Simulation summary

With LDA on r²SCAN+rVV10 geometries, we obtain for a free-standing (100) film of 8 cation layers cut from tetragonal (P42/nmc) ZrO2 (indexed on a 3.6 × 3.6 × 5.2 Å cell, with 1 × (3 O replaced by 2 N) on each face per 37 Å² cell) (remark: not checked against measurements) an energy of the parent bulk crystal relative to the bulk monoclinic (P21/c) phase of 54.7 meV per cation.
With PBEsol on r²SCAN+rVV10 geometries, we obtain for a freestanding nanosheet of polar Pmn2_1-phase HfO2 with (110) faces and 5 cation layers (indexed on a 3.4 × 5.1 × 3.8 Å cell, in-plane lattice relaxed, with areas as cut, bare) (remark: not checked against measurements) an energy of the parent bulk crystal relative to the bulk monoclinic (P21/c) phase of 115.1 meV per cation.
With PBEsol on r²SCAN+rVV10 geometries, we obtain for an unsupported 6-cation-layer Hf0.5Zr0.5O2 (001) slab cleaved from the tetragonal P42/nmc phase (indexed on a 3.6 × 3.6 × 5.2 Å cell, Hf and Zr in alternate planes, with 2 × (O replaced by 2 F) on each face per 26 Å² cell) (remark: not checked against measurements) an energy of the parent bulk crystal relative to the bulk monoclinic (P21/c) phase of 106.7 meV per cation.